| Formula | System | Method | Remark | Result |
|---|---|---|---|---|
| clean Mo(110) | C atom (bonded to 2 H and 2 C; one of 2 alike) of intact adsorbed (benzene)(1,3-cyclohexadiene)ruthenium, θ = 0.89 nm⁻² | PBEsol ΔSCF on r2SCAN+rVV10 geometries | not checked against measurements; partly dissociated, with a bond stretched by over 18% | core-level C 1s binding-energy shift (relative to C bonded to 2 H and 2 C in gaseous Ru(C6H6)(chd), after adding the adsorbate-free surface's work function) -0.12 eV |
| (0001) face of ruthenium with 25% of its hcp hollows filled by oxygen in a 2×2 superstructure | C atom (in C6H18N3Ti; bonded to 3 H and N; one of 6 alike) of the adsorbed product of the step Ti(NMe2)4 → Ti(NMe2)3* + NMe2*, θ = 0.99 nm⁻² | PBEsol ΔSCF on r2SCAN+rVV10 geometries | not checked against measurements; the product may have lower forms; the hole is probably overscreened in this small cell; a charge-transfer final state, so the main line may lie higher | core-level C 1s binding-energy shift (relative to C bonded to 3 H and N in gaseous Ti(NMe2)4, a mean over 8 such atoms, after adding the adsorbate-free surface's work function) 0.46 eV |
| clean Ta(110) | C atom (bonded to O and 2 C, and to Ta of the surface) of intact adsorbed acetylacetone (enol), θ = 0.81 nm⁻² | RPBE ΔSCF on r2SCAN+rVV10 geometries | not checked against measurements | core-level C 1s binding-energy shift (relative to C bonded to O and 2 C in gaseous Hacac, 1.31, 1.38 and 1.49 Å from its heavy neighbours, after adding the adsorbate-free surface's work function) -2.45 eV |
| W(110) slab with a p(2×1) array of O adatoms in threefold-coordinated hollows (½ monolayer) | C atom (in CH3; bonded to 3 H, and to 3 W of the surface) of the adsorbed product of the step AlMe3 → AlMe2* + Me*, θ = 0.88 nm⁻² | r2SCAN ΔSCF on r2SCAN+rVV10 geometries | not checked against measurements; the product may have lower forms | ΔBE(C 1s) vs. C bonded to 3 H and Al in AlMe3(g) (adsorbate-free surface work function added) -0.47 eV; initial-state part of the C 1s shift (relative to C bonded to 3 H and Al in gaseous AlMe3, after adding the adsorbate-free surface's work function) 2.47 eV; final-state (screening) part of the C 1s shift (relative to C bonded to 3 H and Al in gaseous AlMe3, after adding the adsorbate-free surface's work function) -2.94 eV |
| OH-terminated α-cristobalite SiO2(101) bearing 4.9 single Si–OH groups per square nanometer | C atom (in C2H6NSb; bonded to 3 H and N; one of 2 alike) of the adsorbed product of the step O-Sb(NMe2)2* + H → O-Sb(NMe2)* + HNMe2 (earlier: Sb(NMe2)3 binds at O-H and loses NMe2 as HNMe2), θ = 0.61 nm⁻² | PBEsol ΔSCF on r2SCAN+rVV10 geometries | not checked against measurements; the product may have lower forms; less sure, as electrons probably drifted into a level that the hole pulls down | core-level C 1s binding-energy shift (relative to C bonded to 3 H and N in gaseous Sb(NMe2)3) 0.05 eV |
| amorphous Al2O3 surface with OH at an areal density of 7.2 nm⁻² | C atom (in a molecule with no bond to the surface; bonded to 2 H and 2 C; one of 2 alike) of intact adsorbed (benzene)(1,3-cyclohexadiene)ruthenium, θ = 0.90 nm⁻² | HSE06 ΔSCF on r2SCAN+rVV10 geometries | not checked against measurements; one small patch, and a learned potential made the glass; the surface is metastable, as it has a lower form | core-level C 1s binding-energy shift (relative to C bonded to 2 H and 2 C in gaseous Ru(C6H6)(chd)) -0.43 eV |
| SiO2/4H-SiC stack with (0001) and (000-1) interfaces | C atom (bonded to 1 C at 1.52 Å and 3 Si at 1.97 to 1.98 Å; 1.6 Å from the defect's centre; 5.9 Å into the 4H-SiC from the interface at the C face (000-1) of 4H-SiC) at a Si vacancy (charge +2; 6.4 Å into the 4H-SiC from the interface at the C face (000-1) of 4H-SiC) in a stack | HSE06 ΔSCF | atoms' shifts narrowly missed their lab check; one small model of the interface; atoms move off their sites | change in the same atom's C 1s binding energy on introducing the defect 1.86 eV |
| hydroxyl-covered monoclinic HfO2(-111) with OH densities of 2.3 nm⁻² (terminal) and 2.3 nm⁻² (bridging) | C atom (bonded to H, 2 C and Ru; one of 5 alike) of intact adsorbed RuCpEt(CO)2, θ = 0.76 nm⁻² | HSE06 ΔSCF on r2SCAN+rVV10 geometries | not checked against measurements | core-level C 1s binding-energy shift (relative to C bonded to H, 2 C and Ru in gaseous RuCpEt(CO)2) -0.28 eV |
| (0001) surface of β-Si3N4 with NH2 and NH coverages of 6.0 and 6.0 nm⁻² | C atom (in C8H20N3W; bonded to 3 H and C; one of 6 alike) of the adsorbed product of the step N-W(NtBu)2(NMe2)* + NH3 → N-W(NtBu)2(NH2)* + HNMe2 (earlier: W(NtBu)2(NMe2)2 binds at N-H and loses NMe2 as HNMe2), θ = 0.67 nm⁻² | r2SCAN ΔSCF on r2SCAN+rVV10 geometries | not checked against measurements; the product may have lower forms | core-level C 1s binding-energy shift (relative to C bonded to 3 H and C in gaseous W(NtBu)2(NMe2)2) -0.92 eV; initial-state part of the C 1s shift (relative to C bonded to 3 H and C in gaseous W(NtBu)2(NMe2)2) -0.14 eV; final-state (screening) part of the C 1s shift (relative to C bonded to 3 H and C in gaseous W(NtBu)2(NMe2)2) -0.78 eV |
| clean Rh(111) | C atom (in C8H13Pt; bonded to 3 H and Pt; C-Pt 2.02 Å) of the adsorbed product of the step Pt(MeCp)Me3 → Pt(MeCp)Me2* + Me*, θ = 1.01 nm⁻² | RPBE ΔSCF on r2SCAN+rVV10 geometries | not checked against measurements; the product may have lower forms | C 1s BE shift (adsorbate-free surface WF added, ref. C bonded to 3 H and Pt in MeCpPtMe3 gas) -1.00 eV |
| hydroxylated monoclinic ZrO2(-111) surface (4.5 bridging OH/nm²) | C atom (bonded to 3 H and C) of intact adsorbed BuSH, θ = 0.75 nm⁻² | PBEsol ΔSCF on r2SCAN+rVV10 geometries | not checked against measurements; at best metastable, as a reacted form is lower; a bond of the surface opens | core-level C 1s binding-energy shift (relative to C bonded to 3 H and C in gaseous BuSH) -1.18 eV |
| Si(100)-(2×1) slab with one OH at the same end of every dimer in a row and one H at the opposite end | C atom (in C2H2; bonded to H and C, and to Si of the surface; one of 2 alike) of reacted C2H2 (inserted into a surface Si-Si bond), θ = 0.85 nm⁻² | r2SCAN ΔSCF on r2SCAN+rVV10 geometries | not checked against measurements; the surface is metastable, as it has a lower form; other products may be lower; less sure, as electrons probably drifted into a level that the hole pulls down | shift in carbon 1s binding energy from that of carbon bonded to hydrogen and carbon in C2H2 vapor -3.18 eV; core-hole screening contribution to the C 1s binding-energy shift relative to C bonded to H and C in gaseous C2H2 -3.28 eV |
| Ge(100)-(2×1) with two H atoms per dimer, one at each end | C atom (in CH3; bonded to 3 H, and to Ge of the surface) of reacted InMe3 (split into C2H6In (on Ge) and CH3 (on Ge)), θ = 0.78 nm⁻² | r2SCAN ΔSCF on r2SCAN+rVV10 geometries | not checked against measurements; other products may be lower | E_B(C 1s) − E_B(C 1s, C bonded to 3 H and In in gas-phase InMe3) -0.26 eV; initial-state part of the C 1s shift relative to C bonded to 3 H and In in gaseous InMe3 1.52 eV; screening contribution to the C 1s binding-energy shift relative to C bonded to 3 H and In in trimethylindium vapour -1.78 eV |
| clean Cu(100) | C atom (in C2H5Zn; bonded to 3 H and C) of the adsorbed product of the step ZnEt2 → ZnEt* + Et*, θ = 0.99 nm⁻² | r2SCAN ΔSCF on r2SCAN+rVV10 geometries | not checked against measurements; the product may have lower forms | C 1s CLS (reference: C bonded to 3 H and C in gas-phase Et2Zn, work function φ of the adsorbate-free surface added) -1.40 eV; initial-state part of the C 1s shift (relative to C bonded to 3 H and C in gaseous ZnEt2, after adding the adsorbate-free surface's work function) 0.38 eV; final-state (screening) part of the C 1s shift (relative to C bonded to 3 H and C in gaseous ZnEt2, after adding the adsorbate-free surface's work function) -1.78 eV |
| amorphous Ta2O5 surface with OH at an areal density of 4.7 nm⁻² | C atom (in C6H17HfN2O; bonded to 2 H, N and C; one of 2 alike) of the adsorbed product of the step O-Hf(NEtMe)3* + H2O → O-Hf(NEtMe)2(OH)* + HNEtMe (earlier: Hf(NEtMe)4 binds at O-H and loses NEtMe as HNEtMe), θ = 0.79 nm⁻² | HSE06 ΔSCF on r2SCAN+rVV10 geometries | not checked against measurements; one small patch, and a learned potential made the glass; the surface is metastable, as it has a lower form; the product may have lower forms | C 1s binding energy shift relative to C bonded to 2 H, N and C in gas-phase Hf(NEtMe)4 -0.81 eV |
| clean Co(0001) | C atom (in C2H6Al; bonded to 3 H and Al; C-Al 1.95 Å) of the adsorbed product of the step AlHMe2 → AlMe2* + H*, θ = 1.19 nm⁻² | r2SCAN ΔSCF on r2SCAN+rVV10 geometries | not checked against measurements; the product may have lower forms | core-level C 1s binding-energy shift (relative to C bonded to 3 H and Al in gaseous AlHMe2, after adding the adsorbate-free surface's work function) -1.44 eV; initial-state part of the C 1s shift (relative to C bonded to 3 H and Al in gaseous AlHMe2, after adding the adsorbate-free surface's work function) 0.60 eV; final-state (screening) part of the C 1s shift (relative to C bonded to 3 H and Al in gaseous AlHMe2, after adding the adsorbate-free surface's work function) -2.04 eV |